Simulation summary

[r²SCAN+rVV10] Rb3Ce3PaTe8 (space group R-3m, #166): V/N = 41.8 A^3/atom
[r²SCAN+rVV10] Na2Se2 (sodium diselenide) (space group P-62m, #189): V/N = 25.4 A^3/atom
[r²SCAN+U] InTaVO6 (space group C2/c, #15): absolute local spin moment on V including SOC = 0.79 μ_B, net spin magnetic moment including spin–orbit interaction = 1.00 μB per formula unit
[r²SCAN] Sc2PdSi2 (space group C2/m): elastic constant C44 = 73.0 GPa, elastic constant C55 = 75.2 GPa, elastic constant C66 = 76.4 GPa, elastic constant C15 = 6.0 GPa, elastic constant C25 = 4.3 GPa, elastic constant C35 = 6.7 GPa
[r²SCAN] Na4AgTeO6 (space group C2/c, #15): magnetic moment per atom = 0.08 μB per atom
[r²SCAN] K3Hg11 (space group Immm, #71): bulk modulus = 17 GPa
[r²SCAN] K2PdH6 (space group Fm-3m, #225): V/N = 14.9 A^3/atom
[r²SCAN] W2RuB2 (space group Pnnm, #58): V/N = 11.1 A^3/atom
[r²SCAN] Y4GePS2 (space group P2/m, #10): unscreened Drude plasma frequency ħω_p = 3.88 eV, energy of the lowest plasmon mode = 16.64 eV, solar absorptance of an opaque sample = 63 %, daylight transmittance of a 10 nm film = 51 %, width of the hyperbolic region = 0.00 eV, average interband dielectric loss factor ε″ over the 800–2500 nm band = 3.1
[r²SCAN] Rh2ZrSb (space group P63/mmc): zz component of the Rh electric-field-gradient tensor in its principal axis system = -8.97 ×10²¹ V/m², ηQ(Rh) = 0.00, zz component of the Zr electric-field-gradient tensor in its principal axis system = -4.86 ×10²¹ V/m², ηQ(Zr) = 0.00, Zr quadrupolar coupling magnitude = 20.7 MHz, highest ν_NQR(Zr) = 6.21 MHz
[r²SCAN] Ni7ZnAs2 (space group I4/mmm, #139): bulk modulus = 178 GPa
[r²SCAN] VRuIrAl (space group F-43m, #216): magnetization = 0.22 T, spin polarization ratio at the Fermi level = 100 %
[r²SCAN+rVV10] SrGeBi (space group Cmcm, #63): electron occupation of the 6p subshell per bismuth atom = 3.5, mean energy of the filled bismuth 6p states measured from the Fermi level = -2.52 eV
[r²SCAN+U shifted to the HSE06 gap] NH4NaMnP2O7·3H2O (space group Cc, #9): static refractive index n(0) = 1.56, high-frequency dielectric constant = 2.45, optical constant n at 589 nm = 1.58, Δn(λ → ∞) = 0.009, Δn at 589 nm = 0.009, νd = 74
[r²SCAN + spin-orbit coupling] WCr2Rh9 (space group R3m, #160): m_orb(W) for M ∥ c = -0.007 μ_B, tungsten orbital moment m_orb for S ∥ a = -0.006 μ_B
[r²SCAN] Zr2Si (dizirconium silicide) (space group P-62m, #189): elastic constant C11 = 232 GPa, elastic constant C12 = 78.3 GPa, elastic constant C13 = 92.1 GPa, elastic constant C33 = 187 GPa, elastic constant C44 = 88.8 GPa
[r²SCAN] Zr2ZnGe2 (space group C2/m, #12): CIE L* = 76, a* = 0.00, CIELAB b* = 3, chroma in the CIE L*a*b* colour space = 3
[r²SCAN] Nb4Rh5Ir (space group P-1, #2): D(EF) with spin-orbit interaction = 0.71 per eV per atom, atomisation energy per atom including spin-orbit effects = 6.32 eV/atom
[r²SCAN] FeCo3 (space group P4/mmm, #123): magnetic moment at the Fe site = 2.90 μ_B
[r²SCAN+U+rVV10 shifted to the HSE06 gap] CsPbVI6 (space group P1, #1): refractive index at 589 nm nearly normal to the ab plane = 2.11, refractive index at 589 nm in a direction 8° from the a axis = 2.39, refractive index at 589 nm in a direction 12° from the b axis = 2.44
[r²SCAN] Mg5Cu3 (space group P4/mmm, #123) (remark: metallic, and in good metals electrons carry most of the heat): Pugh's ratio B/G = 1.55, longitudinal speed of sound = 5.43 km s⁻¹, transverse elastic wave velocity vt = 3.20 km s⁻¹, average sound velocity = 3.54 km s⁻¹, Debye characteristic temperature = 411 K, κph,min = 1.0 W/m·K
[r²SCAN] CoCrN2 (space group R3m): free-carrier plasma frequency = 3.04 eV, r.m.s. Fermi speed = 2.95 ×10⁵ m/s, ρλ = 16.4 ×10⁻¹⁶ Ω m², ωp,min = 2.12 eV, maximum Drude plasma frequency = 3.42 eV, product of resistivity and electron mean free path along the most favourable axis = 13.0 ×10⁻¹⁶ Ω m²
[r²SCAN] Sr4MgAg3 (space group Pmm2, #25): average Bader charge of Sr = 1.24 e, average Bader charge of Mg = -0.27 e, average Bader charge of Ag = -1.56 e
[r²SCAN+U] Mn3Ti(PO4)4 (space group Pm, #6): effective density of states in the valence band at 300 K = 1e+20 cm⁻³, separation of the two highest valence bands in the VBM spin channel = 1.23 eV, absolute energy difference between the majority- and minority-spin VBMs = 1.33 eV